Computed values

Within r2SCAN molecular dynamics, one impact of a neutral 25 eV Ar atom on m-HfO$_2$($\bar{1}$11) fluorinated to 18.3 F atoms/nm² (normal impact, in-plane distance from the aim point 1.14 Å for F (height 1.0 Å) and 1.30 Å for Hf (depth 0.5 Å), sample at 0 K, depths referenced to the topmost host atom, negative outward) (remark: one trajectory, not a mean) is found to have a kinetic energy of the substrate at t = 1.2 fs of 0.00 eV, a kinetic energy of the substrate at t = 7.1 fs of 0.00 eV, a kinetic energy of the substrate at t = 13.1 fs of 0.04 eV, a kinetic energy of the substrate at t = 19.4 fs of 1.35 eV, a kinetic energy of the substrate at t = 20.7 fs of 2.22 eV and a kinetic energy of the substrate at t = 26.8 fs of 5.82 eV. Within optB88-vdW//r2SCAN+rVV10, methanesulfonic acid adsorbed on amorphous SiO2 with 4.1 OH per nm² (1.45 nm² cell) (remark: not checked against measurements; one patch of a glass that a learned potential made; the slab has a lower form) is found to have an adsorption energy for molecular (undissociated) adsorption, negative if favorable of -1.35 eV. Within r2SCAN meta-GGA, N on O's site in amorphous InGaZnO4 (cooled at 270 K/ps) (at an O site originally bonded to Ga at 1.88 Å, In at 2.08 Å, Zn at 2.28 Å, In at 2.36 Å, Fermi level at the conduction band minimum, against ½N2 and ½O2) (remark: a learned potential made the glass; not checked against measurements, and a related check on crystals missed; a single hole may be bound too weakly; one site in one model) is found to have a defect formation energy E^f[X^q] for q = 0 of 4.62 eV. the gas-phase reaction Sc(Me-amd)3 → Sc(Me-amd)2 + Me-amd (Me-amd: N,N'-dimethylacetamidinate) was studied in a collision-limit estimate on ωB97M(2)//PBE0-D3(BJ) with Lindemann falloff (remark: not checked against measurements), where its log10 of the upper limit to the rate constant in s⁻¹ at 300 °C in 100 Pa of N$_2$ equals -22.8. Within RPBE//rev-vdW-DF2, the reaction Ru(EtCp)2* → Ru(cyclo[C(CHCH3)CHCHCHCH])(EtCp)* + H* on Ru(0001) precovered with 10.1 H per nm² (slab area 1.59 × 10⁻¹⁴ cm² per cell) (remark: the search may have missed a lower arrangement of the layer; any barrier to entering the layer is left out) is found to have a TS energy vs. gas-phase reactant of 1.64 eV. TiNCl$_2$(a) → TiNCl(a) + Cl(a) on TiN(100)-N/Ti was studied in harmonic transition-state theory on rev-vdW-DF2 (remark: this method missed its lab check on barriers), where its log10(k$_f$/s⁻¹) at 200 °C equals -2.8, its log10(k$_f$/s⁻¹) at 300 °C equals -0.1, its log10(k$_f$/s⁻¹) at 400 °C equals 1.9 and its log10 of the reverse reaction rate per site in s⁻¹ at unit coverages and 300 °C equals 9.7. The reaction B2H6 → B2H5* + H* on bare Si(100), with buckled dimers (p(2×2)) (1.18 nm² cell, gas at 10 Pa) was studied in transition-state theory on rev-vdW-DF2//r2SCAN+rVV10 (remark: this method missed its lab check on sticking probabilities; a by-product's leaving isn't counted; a lower path may exist; other bonds change too; the product can fall back, so it assumes a further step that takes 1 s), where its base-10 logarithm of the per-site net rate in s⁻¹ at 150 °C, assuming no competing reactions equals 4.3, its base-10 logarithm of the per-site net rate in s⁻¹ at 250 °C, assuming no competing reactions equals 3.0, its base-10 logarithm of the per-site net rate in s⁻¹ at 350 °C, assuming no competing reactions equals 0.7 and its base-10 logarithm of the per-site net rate in s⁻¹ at 450 °C, assuming no competing reactions equals -1.0. the HF/H$_3$O⁺ pathway for Si–O cleavage of the SiO_xN_y model cluster Si(OSiH$_3$)$_2$(NH$_2$)-OSiH$_3$ in water (3 extra explicit H2O, [preassociated etchant] = 1 M, associative mechanism) was studied in ωB97M-V/SMD//B3LYP-D4 (remark: this method missed its lab check), where its G$_{rel}$ of the reactant complex (RC) at 25 °C, with the infinitely separated reactants set to zero equals -6.9 kJ/mol, its ΔG$_{TS1}$ vs. isolated reactants (Si–F bond making plus 2 H transfers, T = 25 °C) equals 1.2 kJ/mol, its free energy of intermediate 1 (adduct) at 25 °C with respect to the separated reactants equals -42.5 kJ/mol, its Gibbs free energy change ΔG on going from the separated reactants to the second TS (Si–O bond formation) at 25 °C equals -3.7 kJ/mol, its relative Gibbs energy of the adduct INT2 (25 °C, separated reactants as zero) equals -15.9 kJ/mol and its Gibbs energy of the third reaction intermediate (adduct) minus the summed Gibbs energies of the individual reactants at 25 °C equals -25.8 kJ/mol. Within B2GP-PLYP-D3(BJ)//ωB97X-D3(BJ), gas-phase dissociative attachment (e + TiCl$_3$(OH) → OH + TiCl$_3$⁻) (remark: not checked against measurements) is found to have a 0 K thermochemical threshold energy of 2.51 eV. formation of the TaCl$_3$⁻ product ion from gas-phase TaCl$_3$(NH$_2$)⁻ by NH$_2$ loss was studied in ωB97M-V//ωB97X-D3(BJ) (remark: not checked against measurements; spin-contaminated; a ground state's spin is unsure), where its energy change on dissociation at 0 K equals 4.18 eV. the HCl-assisted oxidation by H$_2$O$_2$ in water of the Si-Ge bond in a Si(GeH$_3$)(OH)$_2$-GeH$_3$ cluster representing SiGe (3 additional explicit water molecules, 1 M preassociated etchant, stepwise oxidation) was studied in PBE0-D3(BJ)/SMD//B3LYP-D4 (remark: this method missed its lab check; the change with temperature is unreliable; ωB97M-V's barriers for Ge and SiGe are far above those from measured etch rates), where its base-10 logarithm of the per-bond Eyring rate in s⁻¹ at 80 °C and a pre-associated etchant concentration of 1 mol L⁻¹ equals -0.4. Within r2SCAN-D4//ωB97X-D3(BJ), the gas-phase ion-pair formation e⁻ + GaBr3(OMe2) → GaBr2(OMe2)⁺ + Br⁻ + e⁻ (remark: not checked against measurements) is found to have a 0 K thermochemical threshold energy of 6.97 eV.